| compound | system | theory | remark | energy of adsorption of the unreacted species (exothermic taken as negative) [eV] | energy of reaction ΔE_r (reactants and products both separated) [eV] | reaction energy from isolated reactants to adsorbed products (before desorption) [eV] | desorption energy of the gaseous byproduct [eV] |
|---|---|---|---|---|---|---|---|
| α-cristobalite SiO2(101) with 4.9 single silanols per nm² | reaction O-H* + AlBr3 → O-AlBr2* + HBr (first ligand exchange), 1.63 nm² cell | HSE06-D3(BJ)//r2SCAN+rVV10 with a ωB97M-V cluster correction | not checked against measurements | -1.80 | -1.39 | -1.72 | 0.33 |